DFT results

At the r²SCAN level, Hg6Pd in #166 (at the lattice parameters of PdAu6) shows a mean distance to the nearest neighbour of 2.755 Å and a mean distance from the Hg site to its first shell of neighbours of 2.915 Å.
According to HSE06+D3, YOBr in R-3m (on the lattice of YOCl) has a mean distance to the nearest neighbour of 2.460 Å and a mean distance from the Br site to its 3 nearest neighbours of 2.885 Å.
According to r²SCAN, BiScIn in #129 (at the lattice parameters of MgScBi) has a mean distance to the nearest neighbour of 3.050 Å and a mean distance from the In site to its 9 nearest neighbours of 3.156 Å.
At the PBEsol level, Ga4Mo3Mn in #123 (remark: not the ground state) shows a mean distance to the nearest neighbour of 2.667 Å, a lattice constant a of 3.245 Å, a lattice constant c of 11.00 Å and a mean distance from the Mo site to its 8 nearest neighbours of 2.678 Å.
At the r²SCAN level, Cd5S4Se in I4/m (+2% uniaxial strain along [001], other dimensions held) shows a mean distance to the nearest neighbour of 2.705 Å, a shortest distance from S to its first shell of neighbours of 2.685 Å and a longest distance from S to its first shell of neighbours of 2.812 Å.
At the r²SCAN level, In2ScS4 in #74 (shear strain of +3% between the [100] and [001] directions) shows a mean distance to the nearest neighbour of 2.570 Å, a shortest distance from S to its first shell of neighbours of 2.533 Å and a longest distance from S to its first shell of neighbours of 2.678 Å.
According to r²SCAN, Al2Ti in #141 ((001) in-plane biaxial strain of +3%, no out-of-plane cell relaxation) has a mean distance to the nearest neighbour of 2.764 Å, a shortest distance from Ti to its first shell of neighbours of 2.769 Å and a longest distance from Ti to its first shell of neighbours of 3.052 Å.
At the r²SCAN level, a two-dimensional (2D) nanosheet of MoTi2S6 shows a mean distance to the nearest neighbour of 2.409 Å, a height between the outermost atoms of 3.014 Å, a lattice constant a of 5.721 Å and a mean distance from the Ti site to its 6 nearest neighbours of 2.447 Å.
According to HSE06, Cu3Lu3SeS5 in #157 (shear strain of +4.5% between the [1-100] and [11-20] directions) has a mean distance to the nearest neighbour of 2.409 Å, a shortest distance from S to its first shell of neighbours of 2.300 Å and a longest distance from S to its first shell of neighbours of 2.374 Å.
According to r²SCAN, Zn2Mg3STe4 in #160 (at the lattice parameters of Cd3Zn2STe4) has a mean distance to the nearest neighbour of 2.662 Å and a mean distance from the Mg site to its 4 nearest neighbours of 2.754 Å.
At the r²SCAN level, GaRh6Mo in #123 (+2.4% strain along [100], no Poisson relaxation) shows a mean distance to the nearest neighbour of 2.684 Å, a shortest distance from Rh to its first shell of neighbours of 2.669 Å and a longest distance from Rh to its first shell of neighbours of 2.818 Å.
According to PBEsol, Sn3Al2Pd3 in #166 (at the lattice parameters of Pd3In2Sn3) has a mean distance to the nearest neighbour of 2.861 Å and a mean distance from the Al site to its 6 nearest neighbours of 2.861 Å.
At the HSE06+D3 level, C2H6N10S2 in #2 ((001) in-plane biaxial strain of +1%, no out-of-plane cell relaxation) shows a mean distance to the nearest neighbour of 1.249 Å, a shortest distance from C to its first shell of neighbours of 1.327 Å and a longest distance from C to its first shell of neighbours of 1.446 Å.
At the HSE06 level, PbCdO3 in #148 (at the lattice parameters of CdSnO3) shows a mean distance to the nearest neighbour of 2.108 Å and a mean distance from the Pb site to its 6 nearest neighbours of 2.142 Å.
At the HSE06 level, PbCd2STe2 in Imm2 (+1.5% biaxial strain in the (001) plane, other dimensions held) shows a mean distance to the nearest neighbour of 2.788 Å, a shortest distance from Te to its first shell of neighbours of 2.843 Å and a longest distance from Te to its first shell of neighbours of 3.143 Å.
According to r²SCAN, Cd2GeSiAs4 in I-42m (on the lattice of Cd2SnSiAs4) has a mean distance to the nearest neighbour of 2.506 Å and a mean distance from the Ge site to its 4 nearest neighbours of 2.551 Å.